Computed values

## BaNi₃O₄ in Cmmm
PBEsol+DMFT results
remark: not the ground state
maximum PM-phase persistent d-shell moment: 1.849 Bohr magnetons
largest instantaneous d-electron local moment: 1.907 Bohr magnetons

## Na₂NiPbO₄ in P2/m
PBEsol+DMFT results
maximum PM-phase persistent d-shell moment: 1.889 Bohr magnetons
largest instantaneous d-electron local moment: 1.921 Bohr magnetons

## La₂TiZnAs₂O₂ in P4̄m2, -1.5% strain applied along the [100] axis
PBEsol+DMFT results
maximum PM-phase persistent d-shell moment: 0.468 Bohr magnetons
largest instantaneous d-electron local moment: 1.696 Bohr magnetons
effective mass enhancement: 1.338

## Sc₃Fe₂RuSi₃ in Amm2, -3.6% equibiaxial strain in (001)
PBEsol+DMFT results
maximum PM-phase persistent d-shell moment: 0.317 Bohr magnetons
largest instantaneous d-electron local moment: 1.704 Bohr magnetons
effective mass enhancement: 1.407

## Ti3PbO in Pm-3m
PBEsol+DMFT results
maximum PM-phase persistent d-shell moment: 0.616 Bohr magnetons
largest instantaneous d-electron local moment: 1.722 Bohr magnetons
effective mass enhancement: 1.700

## TiHf₅NiPt in Pmm2
PBEsol+DMFT results
maximum PM-phase persistent d-shell moment: 0.258 Bohr magnetons
largest instantaneous d-electron local moment: 1.629 Bohr magnetons
effective mass enhancement: 1.078

## Ba2SrRuO6 in I4/m
PBEsol+DMFT results
maximum PM-phase persistent d-shell moment: 1.491 Bohr magnetons
largest instantaneous d-electron local moment: 2.125 Bohr magnetons
effective mass enhancement: 2.312

## MoRuIrO₆ in P3̄m1, P3̄m1 atomic arrangement with 0% mixed pairs
PBEsol+DMFT results
maximum PM-phase persistent d-shell moment: 1.845 Bohr magnetons
largest instantaneous d-electron local moment: 2.179 Bohr magnetons

## Pb3HfTiMnO9 in P3m1
PBEsol+DMFT results
maximum PM-phase persistent d-shell moment: 2.923 Bohr magnetons
largest instantaneous d-electron local moment: 3.125 Bohr magnetons

## TiNb2Mn3 in P4/mmm, +3.6% uniaxial strain along [001]
PBEsol+DMFT results
maximum PM-phase persistent d-shell moment: 0.293 Bohr magnetons
largest instantaneous d-electron local moment: 1.921 Bohr magnetons
effective mass enhancement: 1.389

## Fe₈Pt₆CoPd in P1̄
PBEsol+DMFT results
maximum PM-phase persistent d-shell moment: 2.709 Bohr magnetons
largest instantaneous d-electron local moment: 2.894 Bohr magnetons

## MnRu₃Co₂ in Amm2
PBEsol+DMFT results
maximum PM-phase persistent d-shell moment: 0.744 Bohr magnetons
largest instantaneous d-electron local moment: 2.261 Bohr magnetons
effective mass enhancement: 1.533

## Hf₆CrSn₂ in P6̄2m, +2.4% equibiaxial strain in (101̄0)
PBEsol+DMFT results
maximum PM-phase persistent d-shell moment: 0.282 Bohr magnetons
largest instantaneous d-electron local moment: 1.995 Bohr magnetons
effective mass enhancement: 1.060

## C11b Cr₂Al in I4/mmm, +0.5% strain applied along the [001] axis
PBEsol+DMFT results
maximum PM-phase persistent d-shell moment: 0.272 Bohr magnetons
largest instantaneous d-electron local moment: 1.950 Bohr magnetons
effective mass enhancement: 1.333

## MnCo₂Si in Fm3̄m, at the lattice parameters of MnRh₂Si
PBEsol+DMFT results
maximum PM-phase persistent d-shell moment: 3.662 Bohr magnetons
largest instantaneous d-electron local moment: 3.798 Bohr magnetons

## C₄H₂₄Cl₂N₈NiO₈S₄ in P1̄
PBEsol+DMFT results
maximum PM-phase persistent d-shell moment: 1.843 Bohr magnetons
largest instantaneous d-electron local moment: 1.887 Bohr magnetons

## SnV2Te4 in C2/m
PBEsol+DMFT results
maximum PM-phase persistent d-shell moment: 0.656 Bohr magnetons
largest instantaneous d-electron local moment: 2.042 Bohr magnetons
effective mass enhancement: 1.575

## FeCo₂Ni in I4̄m2, -1.6% equibiaxial strain in (001)
PBEsol+DMFT results
maximum PM-phase persistent d-shell moment: 1.862 Bohr magnetons
largest instantaneous d-electron local moment: 2.393 Bohr magnetons

## Fe₄Co₃Ni in I4/mmm
PBEsol+DMFT results
maximum PM-phase persistent d-shell moment: 2.308 Bohr magnetons
largest instantaneous d-electron local moment: 2.611 Bohr magnetons

## Nb₃Mn₅Co₃Zn in P3m1, -0.75% strain applied along the [0001] axis
PBEsol+DMFT results
maximum PM-phase persistent d-shell moment: 0.766 Bohr magnetons
largest instantaneous d-electron local moment: 2.159 Bohr magnetons
effective mass enhancement: 1.557

## Cs₂VBr₄I₂ in I4/mmm
PBEsol+DMFT results
maximum PM-phase persistent d-shell moment: 1.172 Bohr magnetons
largest instantaneous d-electron local moment: 1.783 Bohr magnetons

## CrPt5 in Pm
PBEsol+DMFT results
maximum PM-phase persistent d-shell moment: 3.327 Bohr magnetons
largest instantaneous d-electron local moment: 3.611 Bohr magnetons

## Zr₆AlCrO₂ in Amm2, external pressure of 8 GPa
PBEsol+DMFT results
maximum PM-phase persistent d-shell moment: 0.582 Bohr magnetons
largest instantaneous d-electron local moment: 2.164 Bohr magnetons
effective mass enhancement: 1.133

## CrRh₂Pb in I4/mmm, (001) biaxial strain, ε_∥ = +2%, ε_⊥ = 0
PBEsol+DMFT results
maximum PM-phase persistent d-shell moment: 3.918 Bohr magnetons
largest instantaneous d-electron local moment: 4.079 Bohr magnetons